DFT results

Compound & Case & Method & Remark & H$_{2}$O adsorption energy per cell relative to the bare film (negative = favorable) [eV] \\
\hline
substrate-free Hf$_{0.5}$Zr$_{0.5}$O$_{2}$ film with a thickness of 6 cation layers, cut parallel to the (001) plane of the polar Pca21 crystal & polarization along the c axis, alternating Hf/Zr layers, per 26 Å² surface cell: 3 adsorbed H$_{2}$O per side, 1 H⁺ moved from the positive to the negative side & r²SCAN+rVV10 & not checked against measurements; rough, as the bare film leaves this phase & -8.227 \\